Computed values

compound; system; method; remark; Arrhenius activation energy of desorption of the gaseous product (250 °C) [eV]; log10 of the rate constant of desorption of the gaseous product in s⁻¹ (250 °C)
amorphous Al2O3 with 7.2 OH per nm²; reaction OH* + Si(nBu)(OH)3 → C4H11O3Si* + H2O (Si(nBu)(OH)3 = butyltrihydroxysilane), 1.11 nm² cell, gas at 10 Pa; transition-state theory on ωB97M-V//r2SCAN+rVV10; "not checked against measurements; one patch of a glass that a learned potential made; the slab has a lower form; with estimated vibrations"; 0.84; 8.1
a-SiO2 with a surface OH coverage of 4.1 per nm²; "reaction C4H12NOSi* + H* → C4H13NOSi at a full inhibitor layer of bis(dimethylamino)dimethylsilane (bound by SiMe2(NMe2)2 + H* → SiC4H12N* + C2H7N; 2.1 per nm²), 1.45 nm² cell"; transition-state theory on HSE06-D3(BJ)//r2SCAN+rVV10; "r2SCAN+rVV10 missed its lab check on layers' densities and losses; one patch of a glass that a learned potential made; the adsorbed product is no minimum; the slab has a lower form"; 0.56; 12.5